| formula | case | theory | remark | stable charge state q at EF = EV (Al0.25Ga0.75N) [e] | lowest-energy charge state with the Fermi level at the Al0.25Ga0.75N CBM [e] |
|---|---|---|---|---|---|
| Ga at the Si site near the SiO2-on-Al0.25Ga0.75N polar-face interfaces | 1.2 Å from the N-face Al0.25Ga0.75N (000-1) interface (interface 2) into the amorphous SiO2, bonded to 1 N + 3 O | DFT-r2SCAN | one site in one model; shallow levels aren't counted; includes a wider rearrangement of the stack | 1 | -1 |
| interstitial O atom near the interface of Al2O3 with Al0.25Ga0.75N(0001) | 5.4 Å into the Al0.25Ga0.75N from interface 2, the N face, (000-1), of Al0.25Ga0.75N against Al2O3, bonded to 2 Al + 2 Ga at charge +2, bonded to 2 Al + 1 N at charge 0 | DFT-HSE06 | one site in one model; shallow levels aren't counted; includes a wider rearrangement of the stack; the defect moves or rebonds away from this site | 2 | 0.00 |